[HISS+SOC] Ti3VIn2 (space group P4/mmm), at 10 GPa: calculated band gap = 0.00 eV